DFT results

HSE06 on r2SCAN geometries gives an O atom (neighbours Zn at 1.97 Å (which has 4 O), Zn at 2.04 Å (4 O), Zn at 2.07 Å (4 O), In at 2.12 Å (4 O); 3.04 Å from the defect) at an O vacancy (charge +1; the missing O was bonded to 4 In; nearest metals In at 2.1 Å, In at 2.3 Å, In at 2.4 Å, In at 2.4 Å and Zn at 3.3 Å) in a-InZnO (In:Zn = 1:1) (remark: not checked against measurements; a learned potential made the glass; it may ionize in a larger cell; this form is never the stable one in HSE06) an isotropic ¹⁷O hyperfine coupling of -57.4 MHz, a principal ¹⁷O hyperfine value (smallest in size) of -48.0 MHz, a principal ¹⁷O hyperfine value (middle in size) of -48.1 MHz and a principal ¹⁷O hyperfine value (largest in size) of -76.0 MHz.
HSE06 hybrid DFT predicts that interstitial F in diamond-cubic Ge [Fd-3m] (in its lowest form at each charge) has a transition level above the valence band top at a hydrostatic volume change of -1.5% (+1/-1) of 0.110 eV, a transition level above the valence band top at a hydrostatic volume change of +1.5% (+1/-1) of 0.194 eV, a transition level above the valence band top at +2% biaxial strain in the (001) plane in the most favourable orientation (+1/-1) of 0.050 eV, a transition level above the valence band top at -1% strain under uniaxial stress along [110] in the most favourable orientation (+1/-1) of 0.086 eV and a transition level above the valence band top at +1% strain under uniaxial stress along [110] in the most favourable orientation (+1/-1) of 0.146 eV.
r2SCAN with HSE06 band edges predicts that Al incorporated on the Sn sublattice in tetragonal rutile tin dioxide (growth conditions chosen to minimise the dopant's formation energy, chemical potentials of -6.62 eV (Al) and -3.41 eV (Sn) referenced to the elements) (remark: not checked against measurements) has a formation energy with Fermi level at valence band top (charge +1) of 2.17 eV, a formation energy with Fermi level at valence band top (charge 0) of 2.19 eV, a formation energy with Fermi level at valence band top (charge -1) of 3.32 eV and a formation energy with Fermi level in mid gap of 1.89 eV.
HSE06 on r2SCAN geometries gives an In atom (neighbours O at 2.03, 2.10, 2.13, 2.23 and 2.31 Å; nearest metal Ga at 2.86 Å; 4.9 Å from the defect) at an O vacancy holding one H (charge 0; as H on metal; the missing O was bonded to 1 In and 2 Ga; nearest metals Ga at 1.9 Å, In at 2.1 Å, Ga at 2.6 Å, Zn at 2.7 Å and In at 3.3 Å) in amorphous In-Ga-Zn oxide (In:Ga:Zn = 1:2:1) (remark: not checked against measurements; a learned potential made the glass; this method's Ga and In couplings were 30 to 70% too small in two measured radicals; the isotropic part lacks core polarization; this form is never the stable one in HSE06) an isotropic ¹¹⁵In hyperfine coupling of 66.9 MHz, a principal ¹¹⁵In hyperfine value (smallest in size) of 63.3 MHz, a principal ¹¹⁵In hyperfine value (middle in size) of 63.9 MHz and a principal ¹¹⁵In hyperfine value (largest in size) of 73.6 MHz.
detailed balance with unit sticking on optB88-vdW//rev-vdW-DF2 gives a ScI₃ surface species on ScSi(010) with Sc and Si in the topmost layer (axis lengths c < a < b) (remark: the same calculation in rev-vdW-DF2 missed its lab check on binding energies) a log10 of the desorption rate constant in s⁻¹ (200 °C) of -27.5, a log10 of the desorption rate constant in s⁻¹ (300 °C) of -19.7 and a log10 of the desorption rate constant in s⁻¹ (400 °C) of -14.2.
RPBE//r2SCAN+rVV10 gives the reaction HfBr3* + F* + HBr(g) → HfBr4* + HF(g) at a top Hf atom (originally bonded to already come out onto the surface, 6.3 Å from its site, and has 6 F) on fluorinated (1̄11)-oriented slab of monoclinic HfO₂ with 18.3 × 10¹⁴ fluorine atoms per cm² (surface: rebuilt, cell area: 1.31 nm²) (remark: not checked against measurements; a state may be metastable; the surface has many rebuilt forms, and lower ones may exist; the surface is metastable, as it has a lower form) a reaction energy of the ligand's uptake of 0.67 eV.
RPBE + dilute-defect thermodynamics with r2SCAN vibrations gives an Al vacancy in cubic Mo-Al compound Mo₃Al [Pm3̄n] (remark: the same calculation in r2SCAN missed its lab check on diffusion in compounds) a log10 of the equilibrium concentration per lattice site at 400 °C (stoichiometric crystal) of -21.5, a log10 of the equilibrium concentration per lattice site at 400 °C (0.2 at.% excess Al) of -25.8 and a log10 of the equilibrium concentration per lattice site at 400 °C (0.2 at.% excess Mo) of -17.2.
PBE0-D3(BJ)//ωB97X-D3(BJ) gives the gas-phase abstraction Ir(MeCp)(chd) + NH2 → Ir(cyclo[C(CH2)CHCHCHCH])(chd) + NH3 (chd: 1,3-cyclohexadiene) (remark: the same calculation in ωB97M-V missed its lab check on transition metals' reaction enthalpies) a reaction enthalpy at 298 K of -63.2 kJ/mol.
HSE06 on r2SCAN geometries gives an O atom (bonded to 1 In and 3 Zn; 3.50 Å from the defect) at interstitial H (charge +1; as a hydroxyl; nearest metals Zn at 2.4 Å, In at 2.8 Å, Zn at 2.8 Å, Zn at 2.8 Å and In at 2.9 Å) in a-InZnO (In:Zn = 1:5) (remark: such values missed their lab check; a learned potential made the glass; includes a lasting rearrangement of the glass) a quadrupole coupling C_Q of ¹⁷O of 5.38 MHz.
GGA-PBEsol predicts that Sn-alloyed CaTiO₃ perovskite with 5 Sn on the Ti sublattice per 8 formula units (1 SQS cell, unstressed, sp. gr. P1, apc ≤ bpc ≤ cpc, monodomain, 0 K, const. strain) (remark: the same calculation in r2SCAN+rVV10 missed its lab check; r2SCAN+rVV10 overestimates undoped CaTiO3's permittivity) has a mean static permittivity of 28.0, a static permittivity along a of 35.6, a static permittivity along b of 23.6 and a static permittivity along c of 24.7.
r2SCAN meta-GGA predicts that an In atom (neighbours O at 2.09, 2.10, 2.15, 2.29, 2.29 and 2.43 Å; nearest metal Zn at 2.98 Å; 4.87 Å from the defect) at an O vacancy holding one H (charge 0; as H on metal; the missing O was bonded to 2 Ga and 1 Zn; nearest metals Ga at 1.8 Å, Ga at 2.0 Å, Zn at 2.3 Å, In at 3.4 Å and In at 3.9 Å) in low-density amorphous InGaZnO₄ (5.24 g/cm³) (remark: not checked against measurements; a learned potential made the glass; it may ionize in a larger cell; this method's Ga and In couplings were 30 to 70% too small in two measured radicals; the isotropic part lacks core polarization; this form is never the stable one in HSE06) has an isotropic ¹¹⁵In hyperfine coupling of 120 MHz, a principal ¹¹⁵In hyperfine value (smallest in size) of 117 MHz, a principal ¹¹⁵In hyperfine value (middle in size) of 117 MHz and a principal ¹¹⁵In hyperfine value (largest in size) of 124 MHz.
HISS gives substitutional Co in c-silicon (total magnetic moment 1 μB for q = 0 and 2 μB for q = -1) (remark: may be a broken-symmetry spin state; such values missed their lab check) an emission width at 0 K (electron capture at charge 0) of 0.12 eV and an emission width at 0 K (hole capture at charge -1) of 0.10 eV.
r2SCAN+rVV10 gives La,Ce-codoped polar orthorhombic (Pca2_1) HfO₂ with La on 6.25% and Ce on 3.12% of the cation sites and compensating vacancies on 1.56% of the O sites (relaxed lattice parameters and positions (zero stress), one Hf₂₉La₂CeO₆₃ SQS, no configurational averaging) a mean Bader charge of La of 2.13 e, a mean Bader charge of Hf of 2.72 e, a mean Bader charge of Ce of 2.41 e and a mean Bader charge of O of -1.36 e.
r2SCAN+rVV10 predicts that the reaction [C2H3O2]* + Ru(EtCp)(dmpd) → dmpd* + [C2H3O2]Ru(EtCp)* (Ru(EtCp)(dmpd) = (2,4-dimethylpentadienyl)(ethylcyclopentadienyl)ruthenium) at a full inhibitor layer of acetic acid (bound by AcOH + OH* → C2H3O2* + H2O; 3.4 per nm²) on amorphous SiO₂ surface with an OH density of 4.1 nm⁻² (in-plane cell area 1.45 nm²) (remark: not checked against measurements; a higher saddle may lie on the way; crowded by its periodic images; from a constrained structure, not a true saddle; one patch of a glass that a learned potential made; the slab has a lower form) has an activation barrier (from the adsorbed state) of 3.01 eV.
GGA-PBEsol gives an interstitial B atom in orthorhombic HfO₂ (hafnium oxide) [Pca2₁] (lowest-energy structure on the migration pathway) (remark: a rival form or path lies close; not checked against measurements) a relaxation volume (charge -1, Fermi level at the valence band top) of 6.7 Å³ and a relaxation volume (charge -1, Fermi level at the conduction band bottom) of 4.9 Å³.
HSE06 on r2SCAN geometries predicts that a Zn atom (bonded to 5 O; to 4 O without the defect; 3.64 Å from the defect) at an O vacancy (charge +2; the missing O was bonded to 1 In and 3 Zn; nearest metals Zn at 2.0 Å, In at 2.3 Å, Zn at 2.4 Å, Zn at 2.5 Å and In at 3.6 Å) in amorphous In-Ga-Zn-O (In:Ga:Zn = 5:1:6) (remark: such values missed their lab check; a learned potential made the glass) has a quadrupole coupling C_Q of ⁶⁷Zn of 14.8 MHz.
ωB97M-V/SMD//B3LYP-D4 gives TS2 for Si–N bond cleavage in SiF₃–N(SiH₃)₂ (silicon nitride cluster model) by HF₂⁻ in water (3 further explicit waters, etchant at 1 mol/L, associative path; at this point: Si-F forms and H transfer) a Si-N Wiberg bond order (bond to the leaving group) of 0.65, an intrinsic atomic orbital charge on the central Si of 1.96 e, an intrinsic atomic orbital charge on the leaving N of -1.34 e and a Si-F Wiberg bond order (forming bond) of 0.18.
LAK gives orthorhombic Ca-Ag compound CaAg [Cmcm] (remark: not checked against measurements) a Fermi surface area summed over both spins of 23.1 Å⁻², a mean Fermi velocity of 7.27 ×10⁵ m/s and a density of states at the Fermi level of 0.646 states/(eV atom).
vdW-DF2 gives HfCp(NMe2)3 adsorbed on bare W(110) (coverage 0.88 × 10¹⁴ cm⁻², molecular state) (remark: the same calculation in r2SCAN+rVV10 missed its lab check) an adsorption energy (negative if bound) of -1.30 eV.
B2GP-PLYP-D3(BJ)//ωB97X-D3(BJ) gives dissociative electron attachment to gas-phase SnCl₂(NH₂) forming NH₂⁻ and SnCl₂ (remark: not checked against measurements) a thermochemical threshold energy at 0 K of 0.54 eV.
r2SCAN with spin–orbit coupling + a Boltzmann size-effect model gives B2 PdCu (Fuchs–Sondheimer p = 0, no grain-boundary scattering, averaged over orientations) (remark: not checked against measurements; its bulk resistivity comes from a calculation that missed its lab check) a thin-film resistivity at 295 K (5 nm thick) of 13.7 μΩ cm, a thin-film resistivity at 295 K (10 nm thick) of 9.14 μΩ cm, a thin-film resistivity at 295 K (20 nm thick) of 6.61 μΩ cm and a thin-film resistivity at 295 K (50 nm thick) of 4.95 μΩ cm.
r2SCAN-D4/SMD//B3LYP-D4 predicts that the acetic acid-assisted cleavage of the Si-Si bond in the Si model cluster SiH₂(SiH₃)-SiH₃ by HF in water (3 extra explicit H2O, [preassociated etchant] = 1 M, associative mechanism) (remark: this method missed its lab check; in ωB97M-V/SMD it lies below a neighboring minimum, so is no barrier from that side) has a Gibbs energy of the first transition state relative to the separated reactants (Si-F forms and 3 H transfers, 25 °C) of 75.2 kJ/mol.
r2SCAN + one-dimensional multiphonon theory with HSE06 coupling predicts that a complex of P incorporated on the Si sublattice and an interstitial H atom in beta-silicon nitride (net spin moment: 0 μB for charge +2, 1 μB for charge +1, metastable defect configuration for charge +1) (remark: one charge is never the lowest (negative U); the pair isn't bound at some charges; from an extrapolated curve; near or past the s-wave limit, so it only shows fast capture; such values missed their lab check badly, and real capture can be far faster) has a direct multiphonon capture cross-section at 300 K (electron capture at charge +2) of 1.4e-12 cm².
r2SCAN meta-GGA gives P21/c ZrO₂ co-doped with 6.25% La and 6.25% Y on the cation sublattice, charge-compensated by vacancies on 3.12% of O sites (relaxed lattice parameters and positions (zero stress), one Zr₂₈La₂Y₂O₆₂ SQS, no configurational averaging) (remark: not checked against measurements; the polar phase is strongly distorted) an energy relative to the polar Pca21 phase of -16.6 meV per formula unit.